DFT results

Within LDA, trigonal InB2N3 (#156) (remark: doubtful: it includes the strain energy of another functional's geometry) is found to have a formation energy of -0.3 eV per atom.
Within PBE, a freestanding sheet of CrAsS4 (ε_biax = +2.25% in plane) (remark: not the ground state) is found to have a largest local magnetic moment (spin contribution) of 3.171 μ_B.